Simulation summary

When PtIrAl2 in I-4m2 is calculated with vdW-DF, the mean density of states in a window of roughly ±0.2 eV centred on EF is 0.459 states/eV per atom and the average vF is 5.188 10⁵ m/s.

We ran DFT (PBEsol) on Cs3TaO8 in I-42m and found that its volume is 19 Å³/atom.

We ran r2SCAN meta-GGA on Cs2SeF2Cl4 in I4/mmm (uniaxial [110] strain of +2.25%, laterally clamped) (remark: without LO-TO splitting) and found that its top zone-centre optical mode is 452 1/cm.

When NbRuIrCo in Pmmm (-0.8% isotropic strain within the (001) plane) is calculated with r2SCAN meta-GGA, the frequency of the lowest Γ-point optical mode (negative values denote imaginary frequencies) is 146.6 1/cm.

When Bi2TeO6 in Ccce (in the unit cell of Bi2SeO6) is calculated with DD-RSH-CAM+SOC, the calculated smallest valence-to-conduction band gap at the same k-point is 3.025 eV.

We ran DFT (PBEsol) on Zn2Cd4SeTe5 in P3m1 (+1.5% isotropic strain within the (0001) plane) and found that its energy relative to the unstrained structure is 3.401 meV atom⁻¹ and its average in-plane stress (σxx + σyy)/2 (tensile > 0) is 1.154 GPa.

When MgCdH2O2F2 in Pm is calculated with SevenNet-0 (machine-learned potential), the frequency of the lowest Γ-point optical mode (negative values denote imaginary frequencies) is 101.0 1/cm.

We ran DD-r2SCANH on AuAlSe2O8 in C2/m and found that its calculated smallest valence-to-conduction band gap at the same k-point is 5.128 eV.